Simulation summary

Formula	Symmetry	Method	Remark	Formation energy [eV/atom]
K₂NbO₆Ta	C2	r2SCAN	-	-2.78
CaFeO₂	P4/mmm	PBE	-	-2.01
Li2PtSb	F-43m	PBE	-	-0.67
PdPtSi₂Ti₂	Pmn2₁	PBEsol	doubtful: it includes the strain energy of another functional's geometry	-1.01
ilmenite-type cadmium metastannate	-	MACE-MPA-0+D3(BJ) (machine-learned potential)	-	-1.67
AlCu₄In₃O₈	C2/m	PBE	doubtful: it includes the strain energy of another functional's geometry	-1.27
Co₃Cu₃NbRu	P4̄m2	PBEsol	-	0.17
HfSSe	P2/m	PBEsol	doubtful: it includes the strain energy of another functional's geometry	-1.47
Co₉NbTaTi	Amm2	SevenNet-0 (machine-learned potential)	-	-0.23
BaLi₂MgO₈P₂	P3̄m1	TPSS	doubtful: it includes the strain energy of another functional's geometry	-2.59
AgCo	Fdd2	MACE-MPA-0 (machine-learned potential)	-	0.43
layered perovskite LaLiNb₂O₇	I4̄m2	r2SCAN	-	-3.13